{"formula": "N on O's site in amorphous InGaZnO4 (cooled at 3 K/ps)", "case": "at an O site originally bonded to Zn at 1.96 Å, Ga at 2.02 Å, In at 2.19 Å, In at 2.26 Å", "xc": "r2SCAN meta-GGA", "remark": "a learned potential made the glass; not checked against measurements, and a related check on crystals missed; one site in one model", "ΔE for filling V_O with ½N₂ (q = 0 → -1, E_F = E_CBM, negative if favorable) [eV]": -0.23, "ΔE for filling V_O with ½N₂ (q = +2 → -1, E_F = E_CBM, negative if favorable) [eV]": 0.71}
{"formula": "O-site N dopant in amorphous InGaZnO (In/Ga/Zn = 1/4/1)", "case": "at an O site originally bonded to Ga at 1.83 Å, Ga at 1.87 Å, In at 2.25 Å", "xc": "r2SCAN meta-GGA", "remark": "a learned potential made the glass; not checked against measurements, and a related check on crystals missed; one site in one model", "ΔE for filling V_O with ½N₂ (q = 0 → -1, E_F = E_CBM, negative if favorable) [eV]": -0.11, "ΔE for filling V_O with ½N₂ (q = +2 → -1, E_F = E_CBM, negative if favorable) [eV]": -0.47}